When a Si dangling bond (backed by one Ge, one O and one Si) with P in place of the Si near the interface of HfO2/SiO2 on Si0.5Ge0.5(001) strained to Si (lower Si0.5Ge0.5 (001) face against SiO2, interface 4, 0.4 Å into Si0.5Ge0.5) is calculated with HSE (remark: one site in one model; not checked against measurements), the passivation reaction energy (negative if exothermic) exchanging atoms with black P and Si (Fermi level at mid-gap of Si0.5Ge0.5) is -0.41 eV.